Simulation summary

| Compound | Space group | Case | Functional | Result |
|---|---|---|---|---|
| Hf2Si | I4/mcm | - | PBE | density of states within about 0.2 eV of the Fermi level 0.415 states/eV per atom |
| ZrCoGe$_2$ | Pmc2$_1$ | - | PBEsol | density of states within about 0.2 eV of the Fermi level 0.610 states/eV per atom; spin polarisation near the Fermi level -6.25 %; largest spin moment on one atom 0.143 μB |
| cubic perovskite BaMoO3 | Pm-3m | +3% biaxial strain in the (110) plane | PBEsol | density of states within about 0.2 eV of the Fermi level 0.389 states/eV per atom; energy relative to the unstrained cell 20.96 meV/atom; mean in-plane stress, positive in tension 8.868 GPa |
| Bi2RuTiO6 | Pmm2 | - | PBE | density of states within about 0.2 eV of the Fermi level 0.350 states/eV per atom |
| Ta | Im-3m | +4.5% biaxial strain in the (110) plane, other dimensions held | PBEsol+SOC | density of states within about 0.2 eV of the Fermi level 1.589 states/eV per atom; mean Fermi velocity 5.043 10⁵ m/s |
| Fe$_2$Co$_2$Pd$_3$Ni | P2/m | +1.6% biaxial strain in the (001) plane | PBE | density of states within about 0.2 eV of the Fermi level 0.951 states/eV per atom; spin polarisation near the Fermi level -70.00 %; largest spin moment on one atom 2.984 μB; energy relative to the unstrained cell 7.065 meV/atom; mean in-plane stress, positive in tension 5.286 GPa |
| CoAu$_2$Cu | C2/m | +1% biaxial strain in the (100) plane | LDA | density of states within about 0.2 eV of the Fermi level 1.112 states/eV per atom; mean Fermi velocity 2.522 10⁵ m/s; spin polarisation near the Fermi level -73.24 %; largest spin moment on one atom 1.625 μB |
| Ga$_2$NAs | P3m1 | - | LAK | density of states within about 0.2 eV of the Fermi level 0.102 states/eV per atom |
| Sn2Ge3 | R-3m | +0.8% biaxial strain in the (0001) plane | PBE | density of states within about 0.2 eV of the Fermi level 0.075 states/eV per atom; energy relative to the unstrained cell 1.098 meV/atom; mean in-plane stress, positive in tension 0.859 GPa |
| TaWS$_3$Se | P3m1 | - | LAK | density of states within about 0.2 eV of the Fermi level 0.384 states/eV per atom |
| RhPt | P4/mmm | +1.6% biaxial strain in the (110) plane | optB88-vdW | density of states within about 0.2 eV of the Fermi level 1.940 states/eV per atom; energy relative to the unstrained cell 7.562 meV/atom; mean in-plane stress, positive in tension 4.340 GPa |
| MgGa$_2$As$_2$ | R$\bar{3}$m | - | PBE | density of states within about 0.2 eV of the Fermi level 0.095 states/eV per atom |
| CsTlBr$_3$ | Pm$\bar{3}$m | on the lattice of CsTlCl3 | PBEsol | density of states within about 0.2 eV of the Fermi level 0.194 states/eV per atom |
| Au$_2$CuSn | Pmm2 | - | PW91+SOC | density of states within about 0.2 eV of the Fermi level 0.291 states/eV per atom |
| CaBi$_2$Pb | P4/mmm | - | PBEsol | density of states within about 0.2 eV of the Fermi level 0.598 states/eV per atom; mean Fermi velocity 6.818 10⁵ m/s |
| ZnSiTe$_3$ | - | isolated sheet | r2SCAN | density of states within about 0.2 eV of the Fermi level 0.315 states/eV per atom |
| WMoP2I2 | P-6m2 | - | PBE+D3(BJ) | density of states within about 0.2 eV of the Fermi level 0.567 states/eV per atom |
| HfCd | P4/nmm | on the lattice of TiCd | PBE | density of states within about 0.2 eV of the Fermi level 0.474 states/eV per atom; mean Fermi velocity 5.315 10⁵ m/s; Drude plasma energy (mean over directions) 5.147 eV; Drude plasma energy (in the basal plane) 5.467 eV; Drude plasma energy (along c) 4.439 eV; resistivity times mean free path, ρλ (mean over directions) 13.26 10⁻¹⁶ Ω m² |
| BiRuAl$_2$O$_6$ | R3 | - | PBEsol | density of states within about 0.2 eV of the Fermi level 0.431 states/eV per atom; spin polarisation near the Fermi level -92.63 %; largest spin moment on one atom 0.746 μB |
| Pb$_2$CGe | R3m | - | rSCAN | density of states within about 0.2 eV of the Fermi level 0.254 states/eV per atom; mean Fermi velocity 5.674 10⁵ m/s |
| VCrB7C | Pm | +1.5% biaxial strain in the (001) plane | PBEsol | density of states within about 0.2 eV of the Fermi level 0.132 states/eV per atom; energy relative to the unstrained cell 6.545 meV/atom; mean in-plane stress, positive in tension 9.201 GPa |
| hexagonal close-packed Li | - | - | optB88-vdW | density of states within about 0.2 eV of the Fermi level 0.486 states/eV per atom; mean Fermi velocity 7.951 10⁵ m/s |
| InGaSe$_2$ | P4/mmm | - | r2SCAN | density of states within about 0.2 eV of the Fermi level 0.370 states/eV per atom; mean Fermi velocity 8.258 10⁵ m/s |
| CsCl-type PdLi | Pm-3m | +2% biaxial strain in the (001) plane, other dimensions held | r2SCAN | density of states within about 0.2 eV of the Fermi level 0.289 states/eV per atom; mean Fermi velocity 8.438 10⁵ m/s; energy relative to the unstrained cell 5.022 meV/atom; mean in-plane stress, positive in tension 3.216 GPa |